In replacing Al at the Σ5 (310) symmetric tilt boundary about [001] in the θ phase CuAl2, on the Al site under the strongest compression, 1 solute/0.91 nm² by r2SCAN (remark: not checked against measurements) -> segregation energy from a substitutional site in bulk CuAl2 (negative if bound) 0.49 eV
Ge substituting for Cu at the coincidence interface of Al-terminated θ-CuAl2(001) with two sheets of graphene, solute coverage of one atom per 1.08 nm², surface unit cells matched 3:20, relative rotation 15°, 3.5% and -0.4% strain on graphene by rev-vdW-DF2 (remark: not checked against measurements; an idealized interface, with no sites tried inside the graphene) -> segregation energy from a substitutional site in bulk CuAl2 (negative if bound) (most stable site) -0.37 eV